Computed values

barium gallium oxide BaGa₁₂O₁₉ [No. 186] by r2SCAN => dE_g/dP 40.7 meV/GPa, calculated dE_g/d ln V -7.43 eV, calculated logarithmic volume derivative of the minimum direct bandgap -7.64 eV, inverse volume compressibility 183 GPa
thallium niobium sulfide Tl₄Nb₂S₁₁ [No. 2] by r2SCAN+rVV10 => dE_g/dP -77.6 meV/GPa, calculated dE_g/d ln V 1.74 eV, calculated logarithmic volume derivative of the minimum direct bandgap 1.50 eV, inverse volume compressibility 22.5 GPa
gadolinium scandium oxide Gd₃ScO₆ [No. 36] by r2SCAN => dE_g/dP -4.1 meV/GPa, calculated dE_g/d ln V 0.58 eV, calculated logarithmic volume derivative of the minimum direct bandgap 0.61 eV, fractional change in magnetic moment per fractional change in volume 0.02, inverse volume compressibility 141 GPa
strontium gallium hydride SrGaH₅ [No. 62] by r2SCAN => dE_g/dP 52.1 meV/GPa, calculated dE_g/d ln V -1.39 eV, calculated logarithmic volume derivative of the minimum direct bandgap -1.86 eV, inverse volume compressibility 26.7 GPa
lithium barium zirconium fluoride LiBaZr₂F₁₁ [No. 87] by r2SCAN => dE_g/dP 36.5 meV/GPa, calculated dE_g/d ln V -2.39 eV, calculated logarithmic volume derivative of the minimum direct bandgap -2.42 eV, inverse volume compressibility 65.4 GPa
indium molybdenum oxide InMoO₄ [No. 15] by r2SCAN+U => dE_g/dP -7.9 meV/GPa, calculated dE_g/d ln V 1.18 eV, calculated logarithmic volume derivative of the minimum direct bandgap -0.64 eV, fractional change in magnetic moment per fractional change in volume 0.23, inverse volume compressibility 150 GPa
MnC₄N₆ [No. 136] by r2SCAN => dE_g/dP -212 meV/GPa, calculated dE_g/d ln V 3.72 eV, calculated logarithmic volume derivative of the minimum direct bandgap 2.73 eV, fractional change in magnetic moment per fractional change in volume 0.03, inverse volume compressibility 17.5 GPa
silver rhodium molybdenum oxide AgRhMo₂O₈ [No. 164] by r2SCAN => dE_g/dP -0.7 meV/GPa, calculated dE_g/d ln V 0.04 eV, calculated logarithmic volume derivative of the minimum direct bandgap 0.17 eV, inverse volume compressibility 63.4 GPa
brandtite (Ca₂Mn(AsO₄)₂·2H₂O) by r2SCAN+U => dE_g/dP 4.9 meV/GPa, calculated dE_g/d ln V -0.37 eV, calculated logarithmic volume derivative of the minimum direct bandgap -0.41 eV, fractional change in magnetic moment per fractional change in volume 0.01, inverse volume compressibility 76.1 GPa
Mg₂TeSe [No. 166] by r2SCAN => dE_g/dP 4.3 meV/GPa, calculated dE_g/d ln V -0.25 eV, calculated logarithmic volume derivative of the minimum direct bandgap -1.81 eV, inverse volume compressibility 56.8 GPa
calcium zinc aluminum oxide Ca₁₄Zn₄Al₁₂O₃₅ [No. 196] by r2SCAN => dE_g/dP -7.6 meV/GPa, calculated dE_g/d ln V 0.91 eV, calculated logarithmic volume derivative of the minimum direct bandgap 0.84 eV, inverse volume compressibility 120 GPa
CrGeSe₃ [No. 11] by r2SCAN+rVV10 => dE_g/dP -19.6 meV/GPa, calculated dE_g/d ln V 0.64 eV, calculated logarithmic volume derivative of the minimum direct bandgap 0.95 eV, fractional change in magnetic moment per fractional change in volume 0.30, inverse volume compressibility 32.8 GPa